First-principles data

## α-cristobalite SiO<sub>2</sub>(101) slab bearing 4.9 single silanols (≡Si-OH) per square nanometer of surface, band of the Si-H stretch of SiH bonded to two N and O (one mode per cell) at the reacting site after the step O-SiMe3* + SiH(NMe2)3 → O-SiH(NMe2)2* + SiMe3(NMe2) (earlier: SiMe3(NMe2) binds at O-H and loses NMe2 as HNMe2), A<sub>cell</sub> = 1.6 nm²
r2SCAN+rVV10 results
remark: the product may have lower forms
average length of the bonds undergoing the stretching vibration: 1.477 Å
bond-projected interatomic force constant in Cartesian coordinates: 16.8 eV/Å²